{"compound": "F-43m CdSe(110) on Cc Cu2SnS3(010)", "method": "r2SCAN+rVV10", "ideal work of separation [J m⁻²]": 0.54, "shortest interfacial contact distance [Å]": 2.33, "interface dipole [eV]": -0.06}